HSE06 on r²SCAN geometries gives an O atom (bonded to 2 In and 2 Zn at 1.97 to 2.12 Å) in amorphous In-Ga-Zn oxide (In:Ga:Zn = 5:1:6) (defect-free, quenched sample 3) (remark: such values missed their lab check; a learned potential made the glass) a quadrupole coupling C_Q of ¹⁷O of -3.23 MHz.

LAK on r²SCAN geometries gives an O atom (bonded to 1 In and 2 Ga; 3.45 Å from the defect) at an O vacancy holding one H (charge +1; as H on metal; the missing O was bonded to 2 Ga and 1 Zn; nearest metals Ga at 1.8 Å, Zn at 2.0 Å, Ga at 2.7 Å, Zn at 3.1 Å and Zn at 3.6 Å) in low-density a-InGaZnO<sub>4</sub> model with ρ = 5.24 g·cm⁻³ (remark: such values missed their lab check; a learned potential made the glass) a quadrupole coupling C_Q of ¹⁷O of 5.33 MHz.

LAK on r²SCAN geometries predicts that an O atom (bonded to 2 In and 1 Ga; 3.28 Å from the defect) at an O vacancy (charge +2; the missing O was bonded to 2 In, 1 Ga and 1 Zn; nearest metals Zn at 2.1 Å, In at 2.5 Å, In at 2.5 Å, Ga at 2.7 Å and In at 3.5 Å) in amorphous In-Ga-Zn oxide (In:Ga:Zn = 3:1:1) (remark: such values missed their lab check; a learned potential made the glass; includes a lasting rearrangement of the glass) has a quadrupole coupling C_Q of ¹⁷O of 2.69 MHz.

r²SCAN predicts that an O atom (bonded to 1 In, 1 Ga and 1 Zn; 3.39 Å from the defect) at interstitial H (charge -1; as a hydroxyl; nearest metals Ga at 2.5 Å, Ga at 2.7 Å, In at 2.8 Å, In at 3.0 Å and Ga at 3.2 Å) in amorphous In-Ga-Zn oxide (In:Ga:Zn = 2:3:1) (remark: such values missed their lab check; a learned potential made the glass; it may ionize in a larger cell; metals trap two of the electrons, and in HSE06 such forms are almost never as stable as charge +1) has a quadrupole coupling C_Q of ¹⁷O of 3.47 MHz and a field-gradient asymmetry η of 0.16.

HSE06 on r²SCAN geometries gives an O atom (bonded to 1 In, 1 Ga and 1 Zn; 2.91 Å from the defect) at an O vacancy holding one H (charge -1; as H on metal; the missing O was bonded to 2 In, 1 Ga and 1 Zn; nearest metals Ga at 1.9 Å, Zn at 1.9 Å, In at 2.1 Å, In at 2.3 Å and In at 3.7 Å) in In-Ga-Zn oxide (amorphous, 3:1:2 metal atomic ratio) (remark: such values missed their lab check; a learned potential made the glass; metals trap two of the electrons, and in HSE06 such forms are almost never as stable as charge +1) a quadrupole coupling C_Q of ¹⁷O of 4.68 MHz.

HSE06 on r²SCAN geometries gives an O atom (bonded to 3 In; 3.65 Å from the defect) at an O vacancy (charge +2; the missing O was bonded to 1 In, 1 Ga and 1 Zn; nearest metals Zn at 2.1 Å, Ga at 2.4 Å, In at 2.5 Å, In at 3.0 Å and Zn at 3.0 Å) in In-Ga-Zn oxide (amorphous, 4:2:3 metal atomic ratio) (remark: such values missed their lab check; a learned potential made the glass) a quadrupole coupling C_Q of ¹⁷O of 4.60 MHz.

LAK on r²SCAN geometries gives an O atom (bonded to 3 In and 1 Zn; 2.90 Å from the defect) at interstitial H (charge -1; as H on metal; nearest metals Zn at 1.6 Å, In at 1.8 Å, In at 3.2 Å, In at 3.4 Å and Ga at 3.5 Å) in amorphous In-Ga-Zn oxide (In:Ga:Zn = 2:1:1) (remark: such values missed their lab check; a learned potential made the glass; usually not the lowest form at this charge; includes a lasting rearrangement of the glass) a quadrupole coupling C_Q of ¹⁷O of -1.99 MHz.

HSE06 on r²SCAN geometries gives an O atom (bonded to 1 In and 3 Zn at 1.88 to 2.19 Å) in indium zinc oxide (amorphous, 1 In per 5 Zn) (pristine, quenched model 1) (remark: such values missed their lab check; a learned potential made the glass) a quadrupole coupling C_Q of ¹⁷O of -3.09 MHz.

r²SCAN predicts that an O atom (bonded to 2 In and 1 Ga; 3.46 Å from the defect) at interstitial H (charge -1; as a hydroxyl; nearest metals Ga at 2.4 Å, In at 2.6 Å, Ga at 2.9 Å, Ga at 3.0 Å and Ga at 3.1 Å) in indium gallium oxide (amorphous, 1 In per 1 Ga) (remark: such values missed their lab check; a learned potential made the glass; metals trap two of the electrons, and in HSE06 such forms are almost never as stable as charge +1; includes a lasting rearrangement of the glass) has a quadrupole coupling C_Q of ¹⁷O of 2.67 MHz and a field-gradient asymmetry η of 0.61.

r²SCAN gives an O atom (neighbours Zn at 1.84 Å (which has 4 O), Zn at 1.98 Å (4 O), Zn at 2.03 Å (4 O), In at 2.24 Å (5 O); 2.6 Å from the defect) at an O vacancy holding two H (charge 0; as two H on metals; the missing O was bonded to 2 In and 2 Zn; nearest metals Zn at 2.1 Å, Zn at 2.2 Å, In at 2.2 Å, In at 2.5 Å and Zn at 3.5 Å) in In-Ga-Zn oxide (amorphous, 1:1:2 metal atomic ratio) (remark: such values missed their lab check; a learned potential made the glass) a quadrupole coupling C_Q of ¹⁷O of 2.49 MHz and a field-gradient asymmetry η of 0.87.

LAK on r²SCAN geometries predicts that an O atom (bonded to 2 In and 1 Ga; 3.05 Å from the defect) at an O vacancy holding one H (charge +1; as H on metal; the missing O was bonded to 3 In and 1 Ga; nearest metals Ga at 1.8 Å, In at 2.3 Å, In at 2.4 Å, In at 2.8 Å and In at 3.7 Å) in indium gallium oxide (amorphous, 3 In per 1 Ga) (remark: such values missed their lab check; a learned potential made the glass) has a quadrupole coupling C_Q of ¹⁷O of 4.48 MHz.

r²SCAN predicts that an O atom (bonded to 1 Ga and 2 Zn; 3.30 Å from the defect) at an O vacancy (charge 0; the missing O was bonded to 2 Ga and 1 Zn; nearest metals Zn at 1.6 Å, Ga at 1.6 Å, Ga at 2.7 Å, Zn at 3.7 Å and Ga at 3.7 Å) in gallium zinc oxide (amorphous, 1 Ga per 1 Zn) (remark: such values missed their lab check; a learned potential made the glass) has a quadrupole coupling C_Q of ¹⁷O of 2.79 MHz and a field-gradient asymmetry η of 0.84.